{"formula": "monoclinic ordered GeSe0.25Te0.75", "sg": "Cm", "case": "neutral vacancy on the Te sublattice (site 1 of 3), 32-atom cell", "xc": "TASK", "computed widest gap near the Fermi level [eV]": 0.487, "computed gap between filled and empty levels [eV]": 0.487}